Computed values

Calculations on the Cu_Be defect in Fr2BeSe2 (space group Ibam) (substituted fraction x = 1/6) with r2SCAN+D3(BJ) yield a total spin magnetic moment of the cell of 1 Bohr magnetons and a largest on-site spin moment of 0.349 Bohr magnetons.